| Compound | Symmetry | Functional | Result |
|---|---|---|---|
| Rh2Sb2SnZr | P-4m2 | r2SCAN+rVV10 | formation energy per atom -0.73 eV/atom |
| CaCu6O8 | C2/m | r2SCAN+U+rVV10 | net magnetic moment μ 0.00 μ_B/atom |